At the r2SCAN+rVV10 level, RbCsGeOSeS (space group #12) shows a distance between the nearest germanium and oxygen atoms of 1.84 Å, a distance between the nearest germanium and sulfur atoms of 2.15 Å, a distance between the nearest germanium and selenium atoms of 2.29 Å, a distance between the nearest cesium and oxygen atoms of 3.23 Å and a distance between the nearest rubidium and sulfur atoms of 3.25 Å.